Compound	Symmetry	Case	Functional	Remark	Result
platinum rhenium sulfide PtReS4	No. 12	-	LDA	-	density of states within about 0.2 eV of the Fermi energy 0.506 states/eV per atom
LaZrPd6	P4/mmm	-0.75% uniaxial strain along [100]	HSE06	-	density of states within about 0.2 eV of the Fermi energy 0.160 states/eV per atom
W-Pt compound WPt5	No. 123	at a pressure of 8 GPa	rSCAN	-	density of states within about 0.2 eV of the Fermi energy 1.111 states/eV per atom
Y-Lu-Bi compound YLuBi2	No. 123	-	PBEsol+SOC	-	density of states within about 0.2 eV of the Fermi energy 0.166 states/eV per atom
Hf2MnCo3	R-3m	-	PBEsol	-	density of states within about 0.2 eV of the Fermi energy 1.137 states/eV per atom; spin polarization near the Fermi level 8.10 %; isotropic shear modulus μ (Hill approximation) 92.85 GPa; Young's modulus (Voigt–Reuss–Hill average) 240.6 GPa; elastic tensor component C11 330.0 GPa; elastic tensor component C12 107.1 GPa
Ga2AlN2P	No. 156	-	r2SCAN+SOC	-	density of states within about 0.2 eV of the Fermi energy 0.058 states/eV per atom
Ni-Cu-In compound Ni2Cu3In5	No. 156	-	MGGAC	-	density of states within about 0.2 eV of the Fermi energy 0.501 states/eV per atom
Ti-Co-Pt compound TiCo4Pt3	No. 139	at a pressure of 9 GPa	GAM	doubtful	density of states within about 0.2 eV of the Fermi energy 1.226 states/eV per atom; spin polarization near the Fermi level -52.17 %; highest spin moment of any atom 1.686 Bohr magnetons
Ti3NbMo4	P4/mmm	-	rSCAN	-	density of states within about 0.2 eV of the Fermi energy 1.367 states/eV per atom
CsCl-type TiPd	-	at a pressure of 2.5 GPa	r2SCAN-L	-	density of states within about 0.2 eV of the Fermi energy 1.595 states/eV per atom; average vF 3.443 10⁵ m/s
tantalum selenide Ta2Se3	No. 11	-	MS-PBEl	-	density of states within about 0.2 eV of the Fermi energy 0.418 states/eV per atom
Fe-Ir-Cu-Zn compound FeIrCuZn	No. 216	-	PBEsol	doubtful: the average over energy may be far from the value at the Fermi level itself, and can even change the other way	density of states within about 0.2 eV of the Fermi energy 0.747 states/eV per atom
AlBPSb	No. 6	biaxially strained by -3% in the (001) plane, cell otherwise fixed	r²SCAN	doubtful: the k-mesh, or the interpolation on it, may be too coarse	density of states within about 0.2 eV of the Fermi energy 0.139 states/eV per atom
Nb-Cu compound NbCu8	No. 139	-	PBEsol	-	density of states within about 0.2 eV of the Fermi energy 0.677 states/eV per atom
UBiTe	P4/nmm	+1% biaxial strain in the (001) plane	mBEEF	-	density of states within about 0.2 eV of the Fermi energy 0.945 states/eV per atom; spin polarization near the Fermi level 78.53 %; highest spin moment of any atom 2.710 Bohr magnetons
Co2NiSn	P4/mmm	on the lattice of Pd2NiSn	PBEsol	-	density of states within about 0.2 eV of the Fermi energy 1.731 states/eV per atom; average vF 1.355 10⁵ m/s; spin polarization near the Fermi level -75.28 %; highest spin moment of any atom 1.203 Bohr magnetons
Ni-Pt-Ag-Al compound NiPt2AgAl4	No. 47	-	LDA	-	density of states within about 0.2 eV of the Fermi energy 0.296 states/eV per atom
Sc3AsSeS	No. 44	biaxially strained by -1.5% in the (001) plane	MS-B86bl	-	density of states within about 0.2 eV of the Fermi energy 0.435 states/eV per atom; strain-induced change in total energy 5.684 meV/atom; average of the two in-plane principal stresses (tension taken as positive) -2.735 GPa
Nb-Ir-Co compound NbIrCo2	No. 38	-	optB88-vdW	-	density of states within about 0.2 eV of the Fermi energy 0.827 states/eV per atom
iron silicide Fe5Si	No. 189	biaxially strained by +0.5% in the (0001) plane	BLYP	-	density of states within about 0.2 eV of the Fermi energy 1.190 states/eV per atom; spin polarization near the Fermi level -51.73 %; highest spin moment of any atom 2.395 Bohr magnetons
L12 Pt3Sn	-	[110]–[001] shear strain: +3.6%	mBEEF	-	density of states within about 0.2 eV of the Fermi energy 0.301 states/eV per atom; average vF 3.232 10⁵ m/s; strain-induced change in total energy 4.667 meV/atom; τ_shear 2.797 GPa
Sc-Ru-Pd compound Sc2RuPd	No. 225	-	vdW-DF2	-	density of states within about 0.2 eV of the Fermi energy 0.412 states/eV per atom; average vF 4.591 10⁵ m/s
HoSH	No. 187	in the HoSeH lattice	PBEsol+SOC	-	density of states within about 0.2 eV of the Fermi energy 1.315 states/eV per atom; highest spin moment of any atom 3.670 Bohr magnetons; largest orbital moment magnitude on any atom 4.069 Bohr magnetons
Co-Ni-Ga compound Co4Ni3Ga	No. 139	-	MS-PBEl	-	density of states within about 0.2 eV of the Fermi energy 0.681 states/eV per atom; spin polarization near the Fermi level -47.13 %; highest spin moment of any atom 1.789 Bohr magnetons